According to DFT (r2SCAN), the neutral point defect V_O in Ca₂Ti₃O₈ in C2/m, No. 12 has a change of the net moment by a vacancy of 1.75 μB.

According to DFT (r2SCAN), a neutral W vacancy in KNdW2O8 in C2/m (remark: 4f moments left out) has a change of the net moment by a vacancy of 0.00 μB.

At the DFT (r2SCAN) level, the neutral point defect V_S in Cu₃Ir₃S₈ in R3̄m, No. 166 shows a change of the net moment by a vacancy of 0.00 μB.

At the DFT (r2SCAN) level, a neutral Se vacancy in AlZr4Se8 in F-43m shows a change of the net moment by a vacancy of 0.41 μB.